* Mg4Sc3Ag in P4/mmm, Ti substituting for Sc (14-fold site), 1 in 12: r2SCAN+D3(BJ)-ATM spin polarisation near the Fermi level 6.07 %, net spin moment of the cell 1.419 μB, largest spin moment on one atom 1.594 μB
* (100)-oriented orthorhombic Ag3PSe4 surface in Pmn21, film thickness 11.8 Å: HSE06 surface energy 0.19 J/m²
* (100)-oriented orthorhombic LaCuIn2 surface in Cmcm, film thickness 9.0 Å: r²SCAN work function 3.54 eV
* rhombohedral NiSe in R-3m, two-dimensional (2D) nanosheet, 3L: rVV10 cleavage energy 0.59 J/m²
* triclinic Nb4GeSe8 in P-1, neutral V_Se (site 1 of 4), 26-atom host supercell: rVV10 density of states within about 0.4 eV of the Fermi level 0.451 states/eV per atom
* orthorhombic Sr5CaAs4P2 in Amm2: MACE-MPA-0 (machine-learned potential) transverse speed of sound in a polycrystal 2.551 km/s, elastic Debye temperature 273.6 K
* (0001)-oriented hexagonal CmCl3 surface in P63/m, film thickness 6.2 Å: optPBE-vdW ionization potential 6.59 eV
* trigonal Hf2Ta2S5Se3 in P3m1, neutral S_Se (site 2 of 3), 36-atom supercell, referenced to the pure elements: GAM (remark: doubtful: it includes the strain energy of another functional's geometry) formation energy -0.60 eV
* (001)-oriented orthorhombic Sr3GeO surface in Pnma, film thickness 7.1 Å: PBEsol (remark: doubtful: the gap is so narrow that the bands may be crossed or inverted) theoretical band gap 0.08 eV
* triclinic TaNbNi10 in P-1: PET-OMat-S (machine-learned potential) formation energy -0.20 eV per atom
* monoclinic Zr8C3N5 in Cm: BEEF-vdW density of states within about 0.4 eV of the Fermi level 0.267 states/eV per atom
* trigonal In8P4As3Sb in P3m1, neutral V_P (site 3 of 4), 48-atom supercell, referenced to the pure elements: N12 (remark: doubtful: it includes the strain energy of another functional's geometry) formation energy 2.51 eV
* (110)-oriented cubic SrB6 surface in Pm-3m, film thickness 8.9 Å: TPSS (remark: doubtful: it includes the strain energy of another functional's geometry) surface energy 2.87 J/m²
* (11-20)-oriented hexagonal NaSe surface in P63/mmc, film thickness 4.7 Å: PBEsol electron affinity 2.69 eV
* triclinic CoNiAl12 in P-1: MS2 theoretical band gap 0.00 eV
* (010)-oriented orthorhombic Sc4HfN5 surface in Immm, film thickness 4.5 Å: GAM (remark: doubtful: it includes the strain energy of another functional's geometry) surface energy 1.11 J/m²